YFeGa4 (space group P21/m) by r2SCAN → average volume per atom 17 Å^3/atom
AuSn₂P (space group No. 166) by r2SCAN → Vzz(Sn) -3.67 ×10²¹ V/m², asymmetry parameter of the electric field gradient at Sn 0.00, Vzz(P) 0.09 ×10²¹ V/m², asymmetry parameter of the electric field gradient at P 0.00
Ca₃Au₂Bi₃ (space group No. 63) by r2SCAN+rVV10 → reflectance (λ = 450 nm) 50 %, reflectance (λ = 550 nm) 52 %, reflectance (λ = 633 nm) 48 %, reflectance (λ = 650 nm) 47 %
KTl₂Rh₃F₁₂ (space group No. 166) by r2SCAN → ΔE(VB1–VB2) 0.03 eV
AcZrAsO2 (space group Cmcm) by r2SCAN → ε2^inter(0.5 eV) 12, ε2^inter(0.75 eV) 8.5, ε2^inter(1 eV) 5.7, ε2^inter(1.25 eV) 4.2, ε2^inter(1.5 eV) 3.4, ε2^inter(2 eV) 3.7
SrRuO4 (space group I41/a) by r2SCAN → ΔE to next VB (same spin) 0.06 eV
C₁₈H₁₈AuN₆NaO₂S₆ (space group No. 2) by r2SCAN+rVV10 → Pugh ratio (K/G) 2.92, longitudinal wave velocity 3.09 km s⁻¹, transverse speed of sound 1.50 km s⁻¹, average sound speed v_avg 1.68 km s⁻¹, T_Debye 220 K, minimum lattice thermal conductivity 0.65 W m-1 K-1
CoNi₂Pd (space group No. 160) by r2SCAN → ratio of absorption cross-section to particle volume for a small sphere suspended in water at wavelengths of 400 to 700 nm 13 μm²/μm³, ratio of absorption cross-section to particle volume for a small sphere suspended in water at wavelengths of 700 to 1350 nm 3.0 μm²/μm³
CaAu₄As₂ (space group No. 166) by r2SCAN → incompressibility 75 GPa
MnSnO₃ (space group No. 15) by r2SCAN+U → ⟨q_Bader⟩(Mn) 1.54 e, ⟨q_Bader⟩(Sn) 2.52 e, ⟨q_Bader⟩(O) -1.35 e
SrPtAl₂Ge (space group No. 107) by r2SCAN → average volume per atom 20 Å^3/atom
BaAg2Au9 (space group R-3m) by r2SCAN → total DOS at the Fermi energy calculated with SOC 0.28 per eV per atom
La2RhAgGa (space group P21/m) by r2SCAN → Vzz(Rh) -11.6 ×10²¹ V/m², asymmetry parameter of the electric field gradient at Rh 0.87, Vzz(Ag) 8.67 ×10²¹ V/m², asymmetry parameter of the electric field gradient at Ag 0.46, Vzz(Ga) -8.07 ×10²¹ V/m², asymmetry parameter of the electric field gradient at Ga 0.58
K₂TiF₆ (space group No. 225) by r2SCAN → convex hull distance ΔE_hull 30 meV atom⁻¹, E_coh 4.80 eV/atom, density 2.84 g/cm³ [lab value: K2TiF6 (trigonal, P-3m1): density = 3.012 g/cm³ (288 K)]
Ni2RuRh (space group Cm) by r2SCAN → electron occupation of the 3d subshell per nickel atom 8.8, barycentre of the filled part of the Ni 3d band referenced to the Fermi energy -1.98 eV, electron occupation of the 4d subshell per ruthenium atom 7.2, barycentre of the filled part of the Ru 4d band referenced to the Fermi energy -3.27 eV, electron occupation of the 4d subshell per rhodium atom 8.2, barycentre of the filled part of the Rh 4d band referenced to the Fermi energy -3.39 eV
Y₂BiF₁₁ (space group No. 72) by r2SCAN shifted to the HSE06 gap → refractive index at 589 nm for light polarized along a 1.59, refractive index along the b axis at 589 nm 1.57, n (E ∥ c, λ = 589 nm) 1.52